formula & system & method & remark & result \\
\hline
gas-phase dissociative ionization e⁻ + Rh(acac)(cod) → Rh(cod)⁺ + acac + 2 e⁻ & acac: acetylacetonato, cod: 1,5-cyclooctadiene & PBE0-D3(BJ)//ωB97X-D3(BJ) & not checked against measurements & thermodynamic energy threshold E_thr at 0 K 10.14 eV \\
gas-phase dissociative ionization e⁻ + Ti(vinyl)(OMe)3 → Ti(OMe)3⁺ + C2H3 + 2 e⁻ & - & r²SCAN-D4//ωB97X-D3(BJ) & not checked against measurements & thermodynamic energy threshold E_thr at 0 K 9.18 eV \\
α-cristobalite SiO2 (101) with silanol number α_OH = 4.9 nm⁻² (single silanols) & Cl atom (in Cl3HOW; bonded to W; one of 2 alike) of the adsorbed product of the step O-WCl4* + H2O → O-WCl3(OH)* + HCl (earlier: WCl5 binds at O-H and loses Cl as HCl), coverage 0.61 per nm² & PBEsol ΔSCF on r²SCAN+rVV10 geometries & its lab check passed, but had no case like this; the product may have lower forms & Cl 2p3/2 core-level binding energy (CLBE, from the surface's pre-adsorption vacuum level, aligned to one measured peak) 204.80 eV \\
InGaZnO4 in a low-density amorphous state at 5.53 g/cm³ & O atom (bonded to 1 In, 1 Ga and 1 Zn; 2.65 Å from the defect) at an O vacancy (charge 0; the missing O was bonded to 1 In and 2 Ga; nearest metals Ga at 1.5 Å, In at 1.7 Å, Ga at 2.5 Å, Zn at 3.3 Å and In at 3.4 Å) & r²SCAN & such values missed their lab check; a learned potential made the glass & ¹⁷O QCC (C_Q) 4.84 MHz; quadrupolar asymmetry 0.79 \\